Calculated properties

CaSc2Ir3 (space group P4/mmm) was studied in PET-OMat-S (machine-learned potential), where its elastic constant C44 equals 59.80 GPa, its Poisson's ratio (Hill average) equals 0.314, its longitudinal speed of sound in a polycrystal equals 4.194 km/s, its transverse speed of sound in a polycrystal equals 2.184 km/s and its elastic Debye temperature equals 278.3 K. K<sub>2</sub>LiAs (space group No. 160) was studied in PET-MAD-S 1.6 (machine-learned potential), where its elastic constant C44 equals 9.20 GPa, its Poisson's ratio (Hill average) equals 0.212, its longitudinal speed of sound in a polycrystal equals 3.360 km/s, its transverse speed of sound in a polycrystal equals 2.032 km/s and its elastic Debye temperature equals 215.6 K. CaCo<sub>2</sub>SiSb (space group No. 107) was studied in MACE-MPA-0 (machine-learned potential), where its elastic constant C44 equals 48.84 GPa, its Poisson's ratio (Hill average) equals 0.260, its longitudinal speed of sound in a polycrystal equals 4.870 km/s, its transverse speed of sound in a polycrystal equals 2.773 km/s and its elastic Debye temperature equals 356.9 K. Within MACE-MPA-0 (machine-learned potential), VW3 (space group P4/mmm) is found to have an elastic constant C44 of 101.0 GPa, a Poisson's ratio (Hill average) of 0.341, a longitudinal speed of sound in a polycrystal of 5.575 km/s, a transverse speed of sound in a polycrystal of 2.739 km/s and an elastic Debye temperature of 367.1 K. Within EAM (force field), Pt<sub>3</sub>Pd<sub>2</sub> (space group No. 164) is found to have an elastic constant C44 of 49.86 GPa, a Poisson's ratio (Hill average) of 0.390, a longitudinal speed of sound in a polycrystal of 4.405 km/s, a transverse speed of sound in a polycrystal of 1.867 km/s and an elastic Debye temperature of 255.7 K. Within PET-OMAD-S (machine-learned potential), Y<sub>2</sub>CS (space group No. 160) is found to have an elastic constant C44 of 57.17 GPa, a Poisson's ratio (Hill average) of 0.240, a longitudinal speed of sound in a polycrystal of 6.148 km/s, a transverse speed of sound in a polycrystal of 3.595 km/s and an elastic Debye temperature of 448.9 K. Within PET-OMat-S (machine-learned potential), NaSrSCl (space group No. 160) is found to have an elastic constant C44 of 10.34 GPa, a Poisson's ratio (Hill average) of 0.263, a longitudinal speed of sound in a polycrystal of 4.003 km/s, a transverse speed of sound in a polycrystal of 2.269 km/s and an elastic Debye temperature of 250.4 K. Within PET-OMAD-S (machine-learned potential), Al<sub>2</sub>GaN<sub>3</sub> (space group No. 164) is found to have an elastic constant C44 of 147.5 GPa, a Poisson's ratio (Hill average) of 0.227, a longitudinal speed of sound in a polycrystal of 9.743 km/s, a transverse speed of sound in a polycrystal of 5.793 km/s and an elastic Debye temperature of 929.6 K.